DFT results

At the r2SCAN meta-GGA level, the (101) surface of Ta2Pt (I4/mcm) (12.0 Å film) shows a ⟨dNN⟩ of 2.652 Å, a z_max − z_min of the slab's atomic positions of 10.39 Å and a minimum interatomic distance of 2.575 Å.

At the r2SCAN meta-GGA level, a (11-20)-oriented CuNiF6 surface (R-3) (9.7 Å film) (remark: doubtful) shows a ⟨dNN⟩ of 1.793 Å, a z_max − z_min of the slab's atomic positions of 10.22 Å and a minimum interatomic distance of 1.714 Å.